First-principles data

At the PBE level, C14 Laves phase Fe<sub>2</sub>Nb shows a computed energy gap of 0.0 eV. According to PBEsol, VOSe (Cmmm) has a computed energy gap of 0.0 eV. According to HSE06@PBE, MgSe<sub>6</sub>Zn<sub>5</sub> (Cm) has a computed energy gap of 2.3 eV. At the PBEsol level, TiTaNbN3 (Pmm2) (+2% uniaxial strain along [001]) shows a computed energy gap of 0.0 eV.